{"compound": "the reaction Mo(EtCp)2* → Mo(EtCp)* + (EtCp)* on Mo(110)", "method": "RPBE//rev-vdW-DF2", "remark": "this method puts whole depositions too far uphill", "energy change of the surface reaction, each species adsorbed on its own [eV]": 0.15}